Simulation summary

## rhombohedral GeTe, Rh substitutional on Ge (Rh_{Ge})
HSE06 results
remark: this charge state isn't settled
nearest-neighbour distance dNN of Rh (neighbour: Ge), charge -3: 2.42 angstrom
displacement of Rh from the lattice site in charge state -3: 2.93 angstrom